First-principles data

r²SCAN predicts that the Mn-Cl complex formed by replacing two Cu atoms with one Mn and one Cl in cubic Cu (copper) (Fm3̄m, #225) (108-site supercell, pair separation 4.99 Å, ideal site separation 5.05 Å, 1 common host neighbor) has a relaxation volume change ΔV_rel on pairing of -0.1 Å³, a greatest distance moved by a host atom of 0.10 Å, a net Bader charge of manganese of 0.73 e, a closest Mn-Cu contact of 2.49 Å, an off-centre shift of manganese relative to its lattice site of 0.02 Å and a net Bader charge of chlorine of -0.61 e.